First-principles data

a shorted capacitor of wurtzite Al0.67Sc0.33N (0001) between Ti-ended TiN(111) electrodes, 8 cation planes thick, ordered alloy with zigzag chains of the rarer cation, rock-salt TiN strained to fit the film, abrupt single-domain model, polarized from bottom to top, with one added N atom in the top electrode, one per 55 Å², neutral cell, planes counted from the interface that the polarization points away from by r²SCAN+rVV10 (remark: not checked against measurements; the electrode is strained by up to 5.6%) -> layer-resolved out-of-plane cation–anion polar shift (cation layer 7) 0.53 Å, layer-resolved out-of-plane cation–anion polar shift (cation layer 8) 0.57 Å
short-circuited RuO₂(101)/wz-AlN(0001)/RuO₂(101) heterostructure with each electrode terminated by its O plane, 8 cation planes thick, rutile RuO2 strained to fit the film, single domain, polarized from bottom to top, with one N moved from the film's outermost layer into the electrode at the top interface, one per 50 Å², neutral cell, planes counted from the interface that the polarization points away from by r²SCAN+rVV10 (remark: not checked against measurements; an electrode reconstructed) -> layer-resolved out-of-plane cation–anion polar shift (cation layer 7) 0.56 Å, layer-resolved out-of-plane cation–anion polar shift (cation layer 8) 0.58 Å